{"compound": "amorphous Si3N4 with 4.3 F and 4.3 NH per nm²", "system": "F atom (in F5W; bonded to W; one of 5 alike) of reacted WF6 (split into F5W (on N) and F (on Si)), coverage 0.86 per nm²", "method": "r2SCAN ΔSCF on r2SCAN+rVV10 geometries", "remark": "not checked against measurements; one small patch, and a learned potential made the glass; the surface is metastable, as it has a lower form; other products may be lower", "initial-state part of the F 1s shift (relative to F bonded to W in gaseous WF6) [eV]": -1.31}
{"compound": "pristine Cu(100)", "system": "F atom (in F3S, which has no bond to the surface; bonded to S; one of 3 alike) of reacted SF6 (split into F3S (with no bond to the surface) and 3 × F (on Cu)), surface coverage 0.99 nm⁻²", "method": "r2SCAN ΔSCF on r2SCAN+rVV10 geometries", "remark": "not checked against measurements; other products may be lower", "initial-state part of the F 1s shift (relative to F bonded to S in gaseous SF6, after adding the adsorbate-free surface's work function) [eV]": 0.36}